Simulation summary

At the r2SCAN ΔSCF on r2SCAN+rVV10 geometries level, an N atom (bonded to 2 C and Zr, and to Hf of the surface; N-C 1.46 to 1.47 Å, N-Zr 2.30 Å, N-surface Hf 2.30 Å) of intact adsorbed ZrCp(NMe2)3 on bare monoclinic HfO2(-111) (coverage 0.76 per nm²) (remark: its lab check passed, but had no case like this) shows a N 1s binding energy (referenced to the vacuum level of the adsorbate-free surface, calibrated to one measured line) of 402.89 eV. According to HSE06, a Sn substitutional on Ge in Ge4SeS3 (P-1, No. 2) (ordered alloy, Wyckoff position 2i, CN = 3 (S), d_avg = 2.44 Å, Δμ = 0 relative to the pure elements) (remark: not checked against measurements) has a defect formation energy with EF halfway between the VBM and CBM of -0.37 eV, a most stable charge state with the Fermi level at midgap of 0.00 e and a defect formation energy of the 0 charge state for EF at the valence band edge of -0.37 eV. According to HSE06, the NO-on-Se defect in unsupported monolayer InSe (remark: such values missed their lab check) has an E(0/+) - E_VBM of 0.66 eV, an E_CBM - E(0/+) of 1.61 eV, an absolute (+1/0) transition level (vacuum level = 0) of -5.78 eV, an E(−/0) - E_VBM of 1.13 eV, an E_CBM - E(−/0) of 1.14 eV and an absolute (0/-1) transition level (vacuum level = 0) of -5.31 eV. At the transition-state theory with Eckart tunneling on r2SCAN-D4//ωB97X-D3(BJ) level, the gas-phase protolysis Rh(CH2CHCHCH2)Cp + PH3 → Rh(CH2CHCHCH2)(PH2) + CpH (remark: the same calculation in ωB97M-V missed its lab check on rates) shows a base-10 logarithm of the limiting high-pressure rate constant k∞ in cm³ molecule⁻¹ s⁻¹ at 100 °C of -30.1, a base-10 logarithm of the limiting high-pressure rate constant k∞ in cm³ molecule⁻¹ s⁻¹ at 200 °C of -25.2, a base-10 logarithm of the limiting high-pressure rate constant k∞ in cm³ molecule⁻¹ s⁻¹ at 300 °C of -22.4 and a base-10 logarithm of the limiting high-pressure rate constant k∞ in cm³ molecule⁻¹ s⁻¹ at 400 °C of -20.9.